Computed values

[LDA] Hg2Ge2SeS [Fmm2] (remark: doubtful: it includes the strain energy of another functional's geometry): configurational energy (Pmm2 ordering taken as zero) = -4.696 meV atom⁻¹
[WC] In4AsSb3 [Pc] (remark: doubtful: it includes the strain energy of another functional's geometry): configurational energy (Pmm2 ordering taken as zero) = 0.060 meV atom⁻¹
[PBEsol] Cd4SSeTe2 [Amm2]: configurational energy (Pmm2 ordering taken as zero) = 1.661 meV atom⁻¹
[r2SCAN] In2GaBP4 [Amm2]: configurational energy (Pmm2 ordering taken as zero) = -21.93 meV atom⁻¹
[HSE12] Cu-In-Bi compound Cu4In3Bi [Cm] (remark: doubtful: it includes the strain energy of another functional's geometry): configurational energy (Pmm2 ordering taken as zero) = -9.624 meV atom⁻¹
[HSE06] Ta5VRhNi [P1], P1 order with 50% unlike pairs (remark: doubtful: it includes the strain energy of another functional's geometry): configurational energy (Pmm2 ordering taken as zero) = 2.485 meV atom⁻¹
[HSE06] magnesium cadmium tin selenide Mg2CdSnSe4 [Pmmm] (remark: doubtful: it includes the strain energy of another functional's geometry): configurational energy (Pmm2 ordering taken as zero) = 11.77 meV atom⁻¹
[r2SCAN] Ga2Al2AsSb3 [Fmm2], Aem2 ordering: configurational energy (Pmm2 ordering taken as zero) = -3.075 meV atom⁻¹
[HSE06] Mo-Cu-Ru-Ni compound MoCu3RuNi3 [Cm] (remark: doubtful: it includes the strain energy of another functional's geometry): configurational energy (Pmm2 ordering taken as zero) = -91.30 meV atom⁻¹
[HSE06] ScCoBC [Pm], Pm site ordering, fraction of unlike pairs = 33% (remark: doubtful: it includes the strain energy of another functional's geometry): configurational energy (Pmm2 ordering taken as zero) = -16.68 meV atom⁻¹
[PBEsol] AlGaS2Te [Cc]: configurational energy (Pmm2 ordering taken as zero) = 0.198 meV atom⁻¹
[r2SCAN] In4N2PAs [Amm2]: configurational energy (Pmm2 ordering taken as zero) = -16.36 meV atom⁻¹